Computed values

r²SCAN+rVV10 gives YO(OH) (Pnma) a density of 4.72 g/cm³, an energy above competing phases of 32 meV/atom and a cohesive energy of 5.98 eV/atom. r²SCAN predicts that ordered IrIn0.2Ga0.8 (P4/mmm) has a shear modulus of 78 GPa and a Young's modulus of 209 GPa. As measured, Y5Si3 (P63/mcm) has a density of 4.514 g/cm³ (X-ray). r²SCAN gives Y5Si3 (P63/mcm) a density of 4.43 g/cm³, an energy above competing phases of -54 meV/atom, a cohesive energy of 5.11 eV/atom and a states at Fermi level of 0.51 per eV per atom. r²SCAN predicts that NaNbB2O6 (P21) has a formation energy of -2.65 eV/atom. r²SCAN+rVV10 gives NaNbSeS (P63mc) a density of 5.01 g/cm³, an energy above competing phases of 14 meV/atom and a cohesive energy of 4.73 eV/atom. r²SCAN+rVV10 predicts that Hg2PdCl7 (P-1) has a density of 5.02 g/cm³, an energy above competing phases of 38 meV/atom and a cohesive energy of 2.24 eV/atom. r²SCAN predicts that CeCo2Ge2 (I4/mmm) (non-spin-polarized) has a density of 8.35 g/cm³, a cohesive energy of 4.72 eV/atom and a states at Fermi level of 0.994 per eV per atom. r²SCAN predicts that La3Au4Ge4 (Immm) has a volume of 22.1 Å³/atom. VASP (PBEsol with hybrid band edges) predicts that lithium-doped MgTe containing 45 mol% ZnTe, with a dopant concentration of 10^15.4 cm⁻³, grown at 700 °C and anion share 1 has a log10 of the holes per cm³ of 15.33, a log10 of the compensating charge per cm³ of 14.29 and a supersaturation of -1.01 eV. HSE06 defect and phase energies in mass action gives InSe grown at 600 °C (anion share 0.6) with Cd at a doping level of 10^17.5 cm⁻³ a supersaturation of 0.0632 eV. r²SCAN gives LiLuO2 (I41/amd) a volume of 11.8 Å³/atom. r²SCAN+rVV10 predicts that KAcRh4As4(100) surface (C2/m) has a work function of 1.68 eV. r²SCAN gives VCoAs (Pnma) a density of 7.95 g/cm³ and a cohesive energy of 4.53 eV/atom. HSE06 gives antiperovskite Li3OCl a computed band gap of 6.42 eV. r²SCAN+rVV10 gives Ba2RuH6 (Fm-3m) (rich: Ba) a surface energy of the lowest termination of the easiest face where Ba is richest of 0.51 J/m². PBE gives BaRuGe (P4/nmm) a formation energy of -0.44 eV/atom.